1. In2Si5 (space group R-3m): rMS-RPBEl (remark: doubtful) near-Fermi-level density of states (DOS, window half-width ≈ 0.2 eV) 0.375 states/eV per atom
2. rhombohedral Sc4PtNi2Sn (space group R-3m): DFT-r2SCAN near-Fermi-level density of states (DOS, window half-width ≈ 0.2 eV) 0.652 states/eV per atom, G_H 30.63 GPa, polycrystalline Young's modulus (Hill) 84.22 GPa, elastic constant C11 152.5 GPa, elastic constant C12 104.3 GPa, elastic constant C13 80.69 GPa
3. ZrW2S4Se2 (space group P-3m1): rMS-RPBEl near-Fermi-level density of states (DOS, window half-width ≈ 0.2 eV) 0.272 states/eV per atom
4. tetragonal TiMn2Fe5 (space group I4/mmm), at 5 GPa: DFT-r2SCAN (remark: doubtful: it relaxed to a cell whose proportions differ from the given one's by over 8%) near-Fermi-level density of states (DOS, window half-width ≈ 0.2 eV) 0.756 states/eV per atom, spin polarisation in the vicinity of the Fermi level -38.72 %, largest atomic spin magnetic moment 3.493 Bohr magnetons, M_orb for the most magnetic atomic species 0.047 Bohr magnetons
5. LaRhPdSbAs (space group P4/nmm): OFR2 near-Fermi-level density of states (DOS, window half-width ≈ 0.2 eV) 0.440 states/eV per atom
6. trigonal V4FeAl2O (space group P-3m1): DFT-r2SCAN near-Fermi-level density of states (DOS, window half-width ≈ 0.2 eV) 0.556 states/eV per atom
7. cubic HfNbF6 (space group Fm-3m), -0.5% biaxial strain in the (111) plane: DFT-PBEsol near-Fermi-level density of states (DOS, window half-width ≈ 0.2 eV) 1.222 states/eV per atom, energy relative to the unstrained structure -0.017 meV per atom, direction-averaged in-plane stress σ_ip (positive for tension) 0.019 GPa
8. rhombohedral TiTa2VC3 (space group R3m): DFT-PBEsol near-Fermi-level density of states (DOS, window half-width ≈ 0.2 eV) 0.618 states/eV per atom
9. MoNi7 (space group P-6m2): DFT-HSE06 near-Fermi-level density of states (DOS, window half-width ≈ 0.2 eV) 0.545 states/eV per atom, G_H 82.30 GPa, polycrystalline Young's modulus (Hill) 220.8 GPa, elastic constant C11 362.9 GPa, elastic constant C12 184.3 GPa, elastic constant C13 147.9 GPa
10. tetragonal Ca2MgNi4Al3 (space group P-4m2): LAK near-Fermi-level density of states (DOS, window half-width ≈ 0.2 eV) 0.558 states/eV per atom
11. monoclinic Y2FeMoCSi2 (space group Cm): MN15-L near-Fermi-level density of states (DOS, window half-width ≈ 0.2 eV) 0.597 states/eV per atom
12. tetragonal LaAgGa2Al (space group I-4m2): WC near-Fermi-level density of states (DOS, window half-width ≈ 0.2 eV) 0.266 states/eV per atom
13. C54 TiGe2 (space group Fddd), +0.5% biaxial strain in the (010) plane: DFT-r2SCAN near-Fermi-level density of states (DOS, window half-width ≈ 0.2 eV) 0.339 states/eV per atom, energy relative to the unstrained structure 0.919 meV per atom, direction-averaged in-plane stress σ_ip (positive for tension) 1.768 GPa
14. cubic ordered Mo0.375W0.625 (space group Im-3m): TM near-Fermi-level density of states (DOS, window half-width ≈ 0.2 eV) 0.513 states/eV per atom
15. hexagonal Ti5Al (space group P-62m): DFT-HSE06 near-Fermi-level density of states (DOS, window half-width ≈ 0.2 eV) 0.482 states/eV per atom
16. B2 CoSi, +1% uniaxial strain along [111]: WC near-Fermi-level density of states (DOS, window half-width ≈ 0.2 eV) 0.899 states/eV per atom, avg. Fermi velocity v_F 2.480 10⁵ m/s, spin polarisation in the vicinity of the Fermi level -54.31 %, largest atomic spin magnetic moment 0.489 Bohr magnetons
17. Na6CdSn2 (space group C2/m): revTPSS near-Fermi-level density of states (DOS, window half-width ≈ 0.2 eV) 0.142 states/eV per atom
18. trigonal In4NAs3 (space group P3m1), +2% uniaxial strain along [0001]: r2SCAN+rVV10 near-Fermi-level density of states (DOS, window half-width ≈ 0.2 eV) 0.090 states/eV per atom, energy relative to the unstrained structure 3.442 meV per atom, tension-positive uniaxial stress 2.207 GPa
19. Au3BiTe4 (space group I4/mmm), on the lattice of In3BiTe4: DFT-HSE06 (remark: doubtful) near-Fermi-level density of states (DOS, window half-width ≈ 0.2 eV) 0.562 states/eV per atom
20. LaRuIrAsP (space group C222): DFT-PBEsol near-Fermi-level density of states (DOS, window half-width ≈ 0.2 eV) 0.470 states/eV per atom
21. trigonal Mo2Ru3 (space group P3m1), at 8 GPa: DFT-PBEsol near-Fermi-level density of states (DOS, window half-width ≈ 0.2 eV) 0.876 states/eV per atom
22. CrSb2Se6 (space group R3): DFT-HSE06 near-Fermi-level density of states (DOS, window half-width ≈ 0.2 eV) 0.187 states/eV per atom, spin polarisation in the vicinity of the Fermi level -15.52 %, largest atomic spin magnetic moment 3.060 Bohr magnetons
23. Cu2InSn (space group Amm2): DFT-r2SCAN near-Fermi-level density of states (DOS, window half-width ≈ 0.2 eV) 0.291 states/eV per atom, avg. Fermi velocity v_F 12.11 10⁵ m/s, E − E(Pmmn) 49.44 meV per atom
24. orthorhombic Ta2RuPt (space group Cmmm), -1.6% uniaxial strain along [001]: DFT-r2SCAN near-Fermi-level density of states (DOS, window half-width ≈ 0.2 eV) 0.510 states/eV per atom, energy relative to the unstrained structure 2.606 meV per atom, tension-positive uniaxial stress -3.111 GPa
25. BaIrPb (space group P4/nmm): DFT-PBEsol near-Fermi-level density of states (DOS, window half-width ≈ 0.2 eV) 0.728 states/eV per atom
26. CdAsI (space group P21/m), -1.5% biaxial strain in the (001) plane: rev-vdW-DF2 near-Fermi-level density of states (DOS, window half-width ≈ 0.2 eV) 0.184 states/eV per atom
27. Mn2Pd3Ni (space group C2/m), -0.8% uniaxial strain along [010]: optPBE-vdW near-Fermi-level density of states (DOS, window half-width ≈ 0.2 eV) 0.666 states/eV per atom, spin polarisation in the vicinity of the Fermi level -34.30 %, largest atomic spin magnetic moment 3.820 Bohr magnetons
28. HfSe3 (space group P21/m): DFT (LDA) near-Fermi-level density of states (DOS, window half-width ≈ 0.2 eV) 0.211 states/eV per atom
29. orthorhombic Mg2Pt4B (space group Cmmm): r2SCAN+SOC near-Fermi-level density of states (DOS, window half-width ≈ 0.2 eV) 0.291 states/eV per atom
30. monoclinic V2ReS6 (space group Cm), on the lattice of Ta2ReS6: r2SCAN+D3(BJ) near-Fermi-level density of states (DOS, window half-width ≈ 0.2 eV) 0.416 states/eV per atom, G_H 29.83 GPa, polycrystalline Young's modulus (Hill) 69.45 GPa, polycrystalline Poisson's ratio ν (Hill average) 0.164
31. orthorhombic HfIrAu (space group Cmcm): DFT-PBEsol near-Fermi-level density of states (DOS, window half-width ≈ 0.2 eV) 0.484 states/eV per atom, G_H 65.59 GPa, polycrystalline Young's modulus (Hill) 177.7 GPa, polycrystalline Poisson's ratio ν (Hill average) 0.355, longitudinal sound velocity v_l (polycrystalline) 4.011 km/s, aggregate shear-wave velocity V_S 1.903 km/s
32. orthorhombic PdNi3B2 (space group Fmm2), -1% uniaxial strain along [100]: BEEF-vdW near-Fermi-level density of states (DOS, window half-width ≈ 0.2 eV) 0.608 states/eV per atom, energy relative to the unstrained structure 0.751 meV per atom, tension-positive uniaxial stress -2.227 GPa